NbRu₅PtAl₅ [#119] / r2SCAN / elastic modulus C33 394.5 GPa / elastic modulus C44 120.2 GPa / Poisson's ratio (Hill) 0.269 / longitudinal wave velocity of the polycrystalline aggregate 6.509 km/s / transverse elastic wave velocity in the polycrystal 3.660 km/s / Debye characteristic temperature from elastic data 505.6 K
Cs₄RbKBi₂ [#187] / PBEsol / DOS within ~0.4 eV of E_F 0.730 states/eV per atom
VAgCd2 [P4/mmm] / LDA / DOS within ~0.4 eV of E_F 0.771 states/eV per atom / maximum spin magnetic moment on a single atom 2.114 Bohr magnetons
ZrTiPt₂Si₂ [#115] / PBEsol / bulk elastic modulus 174 GPa
Cu₂SiSe₃ [#9] / PET-OMat-S (machine-learned potential) / mean atomic volume 21.3 A^3/atom
Cu4Zn2SiGeS8 [C2], +2% uniaxial strain along [010] / MACE-MPA-0 (machine-learned potential) / mean atomic volume 18.9 A^3/atom
Y₂BiO₂ [#139] / SCAN / DOS within ~0.2 eV of E_F 0.115 states/eV per atom
CsAlTe₂ [#40] / PET-OMAD-S (machine-learned potential) (remark: without LO-TO splitting) / top zone-centre optical mode 358 1/cm